First-principles data

| Crystal | Case | Functional | Remark | Result |
|---|---|---|---|---|
| reaction Ru(hfac)2(CO)2* → Ru(CF3C(O)CC(CF3)O)(hfac)(CO)2* + H* on Ru(0001) | hfac: hexafluoroacetylacetonate | rev-vdW-DF2 | this method puts whole depositions too far uphill | reaction energy E$_{rxn}$, non-interacting separate adsorbates -1.00 eV |
| elementary step SiFI$_2$* → SiFI* + I* at the Ni/Si-terminated (111) surface of NiSi | - | rev-vdW-DF2 | not checked against measurements; the surface itself rearranges; an adsorbate has partly split | reaction energy E$_{rxn}$, non-interacting separate adsorbates -0.69 eV |
| Si$_{32}$C$_{16}$O$_{48}$H$_{32}$ model of organosilicate glass (SiCOH) in which one bridge in four is CH$_2$ | reaction Si-C + NH3 → Si-NH2 + H-C of one molecule with one Si-C bond, single typical site: bond length 1.85 Å, Si under attack with 2 O and 2 C neighbors, departing C with 2 H and 2 Si neighbors and angles to the bond of 110°, 110° and 111° | rev-vdW-DF2 on r2SCAN+rVV10 geometries | the same calculation in r2SCAN+rVV10 missed its lab check on reaction energies; the glass is a bond-switching model | product-state energy with the free molecule plus empty glass as the zero of energy (negative = more stable) 0.40 eV |
| reaction H$_2$* + Cl* → HCl* + H* on Ir(111) | - | optB88-vdW//rev-vdW-DF2 | not checked against measurements | reaction energy E$_{rxn}$, non-interacting separate adsorbates 0.23 eV |
| amorphous SiO$_2$ with an areal OH density of 4.1 groups/nm² | reaction O-H* + (O)2Hf(NEtMe)2* → (O)3Hf(NEtMe)* + HNEtMe (later ligand exchange; following O-H* + Hf(NEtMe)4 → O-Hf(NEtMe)3* + HNEtMe and then O-H* + O-Hf(NEtMe)3* → (O)2Hf(NEtMe)2* + HNEtMe; the grafted Hf is bonded to two O of the surface), in-plane supercell area 1.45 nm² | rev-vdW-DF2//r2SCAN+rVV10 | not checked against measurements; may be largely strain; one patch of a glass that a learned potential made | reaction energy including product desorption 0.29 eV; ΔE$_r$ to the adsorbed product state, prior to desorption -0.72 eV; desorption energy of the gas-phase product 1.01 eV |
| SiH* dissociation to H* + Si* over Si-terminated NiSi$_2$(111) | - | r2SCAN+rVV10//rev-vdW-DF2 | not checked against measurements | reaction energy E$_{rxn}$, non-interacting separate adsorbates -0.30 eV |
| MoNF$_2$* + H* → MoNF* + HF* on the Mo/N-terminated β-Mo$_2$N(001) surface | - | r2SCAN+rVV10//rev-vdW-DF2 | this method puts whole depositions too far uphill | reaction energy E$_{rxn}$, non-interacting separate adsorbates 1.55 eV |
| elementary step Al(CH3)2Cl* + TiI4* → Al(CH3)2ClI* + TiI3* on Al-terminated Al3Ti(110) | - | r2SCAN+rVV10//rev-vdW-DF2 | this method puts whole depositions too far uphill; an adsorbate has partly split; may include the slab's own magnetism | reaction energy E$_{rxn}$, non-interacting separate adsorbates -0.01 eV |